DFT results

1. CCHCHCC* → CHCC* + CHC* on Mo(110): rev-vdW-DF2 (remark: not checked against measurements) energy change of the surface reaction, each species adsorbed on its own -0.28 eV
2. amorphous HfO2 with 6.7 OH per nm², reaction Hf(NMe2)4 → HfC8H24N4(H)* (in which the surface's O-H bond parts, with what it took from the surface in brackets; Hf(NMe2)4 = tetrakis(dimethylamido)hafnium) at a full inhibitor layer of methanesulfonic acid (bound by MeSO3H + OH* → CH3SO3* + H2O; 4.2 per nm²), less one molecule per cell,, 1.19 nm² cell: r2SCAN+rVV10 (remark: not checked against measurements; one patch of a glass that a learned potential made; the reference layer relaxed to a lower form) adsorbed-product state energy with respect to the isolated reactants -1.31 eV